Simulation summary

Er4AlS2 [Cmcm] by DFT-r2SCAN → formation energy per atom -1.44 eV/atom
rhombohedral Mg3Pd4In2 [No. 166] by r2SCAN+rVV10 → formation energy per atom -0.61 eV/atom
monoclinic CoTaTe2 [No. 14] by r2SCAN+rVV10 → formation energy per atom -0.30 eV/atom
Bi3InS6 [P21/m] by r2SCAN+rVV10 → formation energy per atom -0.48 eV/atom